Computed values

substrate-free HfO2 film with a thickness of 12 cation layers, cut parallel to the (001) plane of the polar Pca21 crystal, polar axis c, with 1 × (F⁻ added on the positive face and O replaced by F on the negative face) per 26 Å² cell by PBEsol on r2SCAN+rVV10 geometries (remark: not checked against measurements) => specific surface energy (mean of both faces, relative to the crystal and free HF and H2O at 0 K) 1.12 J m-2, formation energy relative to bulk monoclinic P21/c and gas-phase HF and H2O at 0 K 212.3 meV per cation, energy of the parent bulk crystal relative to the bulk monoclinic (P21/c) phase 60.0 meV per cation, vacuum level of the positively polarized surface relative to the negatively polarized surface -0.42 eV
unsupported (100) nanosheet comprising 12 cationic layers of m-ZrO2 (P21/c), bare by r2SCAN+rVV10 (remark: not checked against measurements) => specific surface energy (mean of both faces) 1.95 J m-2, excess energy over the monoclinic bulk crystal (space group P21/c) 281.0 meV per cation, magnitude of the vacuum-level step across the film 0.02 eV